{"compound": "Au4Ca3Ge2", "space_group": "C2/m", "method": "r2SCAN+SOC", "electronic density of states near the Fermi level (within about 0.2 eV) [states/eV per atom]": 0.411}
{"compound": "GaGe2Bi", "system": "(110) film, about 8 Å thick", "method": "LDA", "electronic density of states near the Fermi level (within about 0.2 eV) [states/eV per atom]": 0.209}